| Compound | Symmetry | Method | Remark | Result |
|---|---|---|---|---|
| Sr4Ru4O11 | P1, no. 1 | r2SCAN | without LO-TO splitting | maximum zone-center phonon frequency (no LO-TO splitting) 679 cm^-1 |
| Mg2HgTe3 | Cc | r2SCAN+rVV10 | - | single-axis rms displacement u_rms (Mg, 0 K) 0.064 Å; single-axis rms displacement u_rms (Hg, 0 K) 0.048 Å; single-axis rms displacement u_rms (Te, 0 K) 0.044 Å |